First-principles data

Formula  Space group  System  Functional  Remark  Result
a-InGaZnO (In:Ga:Zn = 1:3:6)  -  O atom (bonded to 3 Ga and 1 Zn at 1.87 to 2.03 Å), defect-free quenched configuration #2  DFT (r2SCAN)  such values missed their lab check; a learned potential made the glass  nuclear quadrupole coupling constant C_Q of ¹⁷O -2.01 MHz; asymmetry parameter of the nuclear quadrupole interaction 0.38
the reaction CH2C(O)CHC(CH)O* + O* → CH2C(O)CHC(C)O* + OH* on Ru(10-11)  -  -  harmonic transition-state theory on RPBE//rev-vdW-DF2  -  common logarithm of the rate constant of the forward reaction in s⁻¹ per site, at 200 °C and unit coverages -0.6; common logarithm of the rate constant of the forward reaction in s⁻¹ per site, at 300 °C and unit coverages 1.8; common logarithm of the rate constant of the forward reaction in s⁻¹ per site, at 400 °C and unit coverages 3.5; log10 of the reverse rate coefficient in s⁻¹ per surface site at 300 °C, for unit coverages of the reacting species 3.5
zinc-blende GaAs  F-43m  Mn on Ga's site, charge -1, 5 unpaired electrons, no free-carrier scattering, 1e20 defects/cm³  r²SCAN + T-matrix and Boltzmann transport  this method missed its lab check on dopants that give free carriers; leaves out scattering by the defect's spin or reorientation  average phonon-defect scattering rate at 0.5 THz due to the mass difference only 0.00049 ns⁻¹; average phonon-defect scattering rate at 1 THz due to the mass difference only 0.0095 ns⁻¹; average phonon-defect scattering rate at 1.5 THz due to the mass difference only 0.071 ns⁻¹; average phonon-defect scattering rate at 2 THz due to the mass difference only 0.53 ns⁻¹; average phonon-defect scattering rate at 3 THz due to the mass difference only 2.4 ns⁻¹; average phonon-defect scattering rate at 4 THz due to the mass difference only 0.37 ns⁻¹
Hf3As2  Pnma, #62  r2SCAN-relaxed structure, b < c < a  PBEsol + Boltzmann transport with a constant mean free path  the same calculation in r2SCAN missed its lab check  ordinary low-field Hall coefficient R_H for B ∥ a at 295 K (negative for electrons) -5.02 ×10⁻¹⁰ m³/C; 295 K ordinary Hall coeff. (low field, B along b, − for electrons, + for holes) -17.6 ×10⁻¹⁰ m³/C; low-field ordinary Hall coefficient R_H at 295 K for B ∥ c 0.574 ×10⁻¹⁰ m³/C; directionally averaged low-field Hall coefficient R_0 at T = 295 K -7.34 ×10⁻¹⁰ m³/C
a-HfO2 slab with 6.7 surface OH per nm²  -  (cyclopentadienyl)tris(dimethylamido)hafnium adsorbed on a full inhibitor layer of isopropanol (bound by iPrOH + OH* → C3H7O* + H2O; 5.0 per nm²), simulation cell cross-section 1.19 nm²  transition-state theory on ωB97M-V//r²SCAN+rVV10  not checked against measurements; one patch of a glass that a learned potential made; with estimated vibrations  k_B T² d ln k_des/dT for molecular desorption at 250 °C 0.78 eV; log10 of the rate constant for non-dissociative desorption in s⁻¹ at 150 °C 9.8; log10 of the rate constant for non-dissociative desorption in s⁻¹ at 250 °C 11.6; log10 of the rate constant for non-dissociative desorption in s⁻¹ at 350 °C 12.8
Al5Mo(0001)-Al (R-3c), flat clean surface  -  primitive in-plane cell  PBEsol + Boltzmann transport  the same calculation in r2SCAN missed its lab check on pure metals  fraction of drift momentum lost in surface scattering, 1 - p (0 if specular) 0.419; surface-scattering contribution to the resistivity–thickness product per surface, thick-film limit 19.85 μΩ cm nm; diffuse scattering fraction 1 - p before relaxation (0 for specular scattering) 0.433; thickness-normalized surface resistivity contribution, Δρ·t per surface, thick film, hypothetical perfectly diffuse surface 47.42 μΩ cm nm
Rh vacancy on the Rh/Si-terminated (100) surface of B20 RhSi  -  unreconstructed surface, lowest-energy termination  DFT (r2SCAN)  not checked against measurements  Vineyard attempt frequency (along the slower of two perpendicular surface axes) 22 THz; magnitude of the saddle's imaginary frequency (along the slower of two perpendicular surface axes) 1.7 THz
dried amorphous SiO2, with strained, exposed Si and 1.4 free OH per nm²  -  O atom (bonded to 2 H, and to Si of the surface; donating an H bond to O) of intact adsorbed H2O, coverage 0.69 per nm²  PBEsol ΔSCF on r²SCAN+rVV10 geometries  not checked against measurements; one small patch, and a learned potential made the glass; the surface is metastable, as it has a lower form; at best metastable, as a reacted form is lower  ΔBE(O 1s) vs. gas-phase H2O (reference O bonded to 2 H) 1.63 eV
the gas-phase reaction Al(dmap)Cl2 → Al(dmap)Cl + Cl  -  dmap: 1-dimethylamino-2-propoxide  a collision-limit estimate on ωB97M(2)//PBE0-D3(BJ) with Lindemann falloff  not checked against measurements  upper-limit log10 k (k in s⁻¹) at 300 °C with 100 Pa of N2 as bath gas -30.7
reaction TiHCpCl2* → TiCpCl2* + H* on Al-terminated Al3Ti(110)  -  -  r²SCAN+rVV10//rev-vdW-DF2  the same calculation in rev-vdW-DF2 missed its lab check; may include the slab's own magnetism  activation energy from the adsorbed reactant 0.50 eV
OH adsorbed on hydroxylated hexagonal La2O3(0001), with 10.0 OH per nm²  -  coverage 0.83 per nm², intact  r²SCAN+rVV10  one of several forms of this termination; the surface is metastable, as it has a lower form  shortest O(adsorbate)-La(surface) bond length 2.48 Å; closest H···O hydrogen-bonding contact, surface O-H as donor 1.89 Å; largest change in O–H bond distance upon adsorption -0.015 Å
an isolated pair of neutral Hf and Ir atoms  -  lowest electronic state found, classical scattering by the repulsive part of the potential, Ir striking Hf at rest, by laboratory energy  scalar-relativistic r²SCAN  not checked against measurements  cross-section for nuclear stopping at an energy of 208 eV 519 eV Å²; cross-section for nuclear stopping at an energy of 623 eV 1080 eV Å²; cross-section for nuclear stopping at an energy of 2077 eV 2210 eV Å²; cross-section for nuclear stopping at an energy of 6231 eV 3950 eV Å²